Computed values

compound; case; functional; remark; result
Pca2_1 HfO2 (111) slab in vacuum (8 cation layers); polar axis: c, surface substitution: one O by 2 F, substitutions per face: 4, cell area: 45 Å²; r2SCAN+rVV10; not checked against measurements; "vertical distance from cation layer 1 to cation layer 2, counted from the surface with positive bound charge 3.183 Å; vertical distance from cation layer 2 to cation layer 3, counted from the surface with positive bound charge 2.942 Å; vertical distance from cation layer 3 to cation layer 4, counted from the surface with positive bound charge 2.954 Å; vertical distance from cation layer 4 to cation layer 5, counted from the surface with positive bound charge 2.957 Å; vertical distance from cation layer 5 to cation layer 6, counted from the surface with positive bound charge 2.953 Å; vertical distance from cation layer 6 to cation layer 7, counted from the surface with positive bound charge 2.934 Å"
M-phase (P21/c) ZrO2 (-111) film with 2 layers of metal ions and vacuum on both sides; each surface carrying 4 added H2O per 44 Å²; r2SCAN+rVV10; not checked against measurements; interlayer separation Δz between cation planes 1 and 2 (plane 1 at the surface, two-face average) 3.151 Å
free-standing (001) slab of tetragonal (P42/nmc) Hf0.5Zr0.5O2 with 6 cation layers; (hkl) in the 3.6 × 3.6 × 5.2 Å cell setting, Hf/Zr ordered in alternate planes, in-plane ε_xx = ε_yy = -1.5%, no adsorbates; r2SCAN+rVV10; not checked against measurements; "interlayer separation Δz between cation planes 1 and 2 (plane 1 at the surface, two-face average) 2.659 Å; interlayer separation Δz between cation planes 2 and 3 (plane 1 at the surface, two-face average) 2.633 Å; interlayer separation Δz between cation planes 3 and 4 (plane 1 at the surface, two-face average) 2.624 Å"